elementary step BH3* → BH2* + H* on O-covered Ru(0001) with 11.8 preadsorbed O atoms per nm², supercell area of 1.02 nm²
functional: optB88-vdW//rev-vdW-DF2
remark: the same calculation in rev-vdW-DF2 missed its lab check on clean surfaces' barriers
activation barrier from the adsorbed reactant: 0.18 eV
reverse activation barrier from the separately adsorbed products: 0.20 eV
energy of the transition state less that on the clean surface, both relative to the gas: 1.36 eV

α-GaN, Zn_Ga–Al_Ga pair, spin magnetic moments of 1 and 0 μB in charge states 0 and -1, respectively
functional: DD-r²SCAN
remark: such values missed their lab check
vertical emission energy if radiative (electron capture at charge 0): 2.37 eV
vertical photoionization energy (hole release from charge 0): 1.32 eV